Calculated properties

When orthorhombic LaLu5IrS2 in Amm2 is calculated with DFT-PBEsol (remark: without LO-TO splitting), the ω_max(Γ) is 208 cm⁻¹.
When HgZn4S4Te in Imm2 is calculated with PET-OMat-S (machine-learned potential), the enthalpy of formation is -0.60 eV atom⁻¹.
When rhombohedral MoS2 in R-3m is calculated with r²SCAN-L (remark: doubtful: it includes the strain energy of another functional's geometry), the enthalpy of formation is -0.71 eV atom⁻¹. In the lab, MoS2 (molybdenite, C7, P63/mmc) shows a formation enthalpy of -276.1 kJ/mol (298.15 K).
We ran TASK on trigonal In2ZrCl6 in P-31m and found that its hole effective mass (harmonic mean over directions) is 0.700 mₑ.